crystal, symmetry, functional, result
KDP-type NH₆AsO₄, -, r2SCAN meta-GGA, electron density of states mass 0.53 m_e; effective density of conduction states at 300 K 9.7e+18 per cm³; distance to the next conduction band 2.32 eV; hole mass 12 m_e; hole density of states mass 19 m_e; effective density of valence states at 300 K 2e+21 per cm³
Mg₂SeS, "P3m1, trigonal", r2SCAN meta-GGA, electron density of states mass 0.26 m_e; effective density of conduction states at 300 K 3.2e+18 per cm³; distance to the next conduction band 1.30 eV; hole mass 1.8 m_e; hole density of states mass 3.6 m_e; effective density of valence states at 300 K 1.7e+20 per cm³
C11H11BrS3Si, P-1, r2SCAN+rVV10, electron density of states mass 2.2 m_e; effective density of conduction states at 300 K 7.9e+19 per cm³; distance to the next conduction band 0.06 eV; hole mass 11 m_e; hole density of states mass 11 m_e; effective density of valence states at 300 K 9.5e+20 per cm³
Ag3AsS4, I-42m, r2SCAN meta-GGA, electron density of states mass 0.17 m_e; effective density of conduction states at 300 K 1.7e+18 per cm³; distance to the next conduction band 1.91 eV; hole mass 1.1 m_e; hole density of states mass 4.4 m_e; effective density of valence states at 300 K 2.3e+20 per cm³
KVO(PO₄), "P2₁2₁2₁, orthorhombic", r2SCAN+U, electron density of states mass 11 m_e; effective density of conduction states at 300 K 9.5e+20 per cm³; distance to the next conduction band of its spin 0.00 eV; distance to the conduction bottom of the other spin 0.66 eV; hole mass 31 m_e; hole density of states mass 13 m_e
NaY₃SiS₇, "P6₃, hexagonal", r2SCAN meta-GGA, electron density of states mass 1.5 m_e; effective density of conduction states at 300 K 4.8e+19 per cm³; distance to the next conduction band 0.35 eV; hole mass 2.1 m_e; hole density of states mass 2.6 m_e; effective density of valence states at 300 K 1e+20 per cm³
RbBa₂TaO₅, "Immm, orthorhombic", r2SCAN meta-GGA, electron density of states mass 2.5 m_e; effective density of conduction states at 300 K 1e+20 per cm³; distance to the next conduction band 0.42 eV; hole mass 5.7 m_e; hole density of states mass 13 m_e; effective density of valence states at 300 K 1.1e+21 per cm³
Sr₂CuO₂Br, "R3̄m, rhombohedral", r2SCAN meta-GGA, electron density of states mass 1.6 m_e; effective density of conduction states at 300 K 5.3e+19 per cm³; distance to the next conduction band 1.42 eV; hole mass 18 m_e; hole density of states mass 26 m_e; effective density of valence states at 300 K 3.3e+21 per cm³
MgP2O6, C2/c, r2SCAN meta-GGA, electron density of states mass 0.51 m_e; effective density of conduction states at 300 K 9.2e+18 per cm³; distance to the next conduction band 1.11 eV; hole mass 3.2 m_e; hole density of states mass 5.6 m_e; effective density of valence states at 300 K 3.3e+20 per cm³
C₁₁H₉F₃N₂O₃, "P1̄, triclinic", r2SCAN+rVV10, electron density of states mass 10 m_e; effective density of conduction states at 300 K 8e+20 per cm³; distance to the next conduction band 0.03 eV; hole mass 5.0 m_e; hole density of states mass 5.7 m_e; effective density of valence states at 300 K 3.4e+20 per cm³
K₆WP₄, "P6₃mc, hexagonal", r2SCAN+rVV10, electron density of states mass 3.7 m_e; effective density of conduction states at 300 K 1.8e+20 per cm³; distance to the next conduction band 0.21 eV; hole mass 3.9 m_e; hole density of states mass 3.1 m_e; effective density of valence states at 300 K 1.3e+20 per cm³
Rb4PdO2, R-3m, r2SCAN+rVV10, electron density of states mass 1.0 m_e; effective density of conduction states at 300 K 2.6e+19 per cm³; distance to the next conduction band 2.17 eV; hole mass 16 m_e; hole density of states mass 21 m_e; effective density of valence states at 300 K 2.4e+21 per cm³